Simulation summary

Crystal, Case, Functional, Remark, Ground-state Bader charge of C [e], "Bader charge on C in the core-hole state, including the charge of the hole [e]", Adsorbate's uptake of Bader electrons in response to core ionisation (overstates the charge transfer)
"Ru(0001), with a quarter layer of O in hcp hollows (2×2)", "C atom (bonded to 3 H and Hf) of intact adsorbed Hf(MeCp)2Me(OMe), coverage 0.57 per nm²", r2SCAN on r2SCAN+rVV10 geometries, "at best metastable, as a reacted form is lower", -0.35, -1.22, 0.45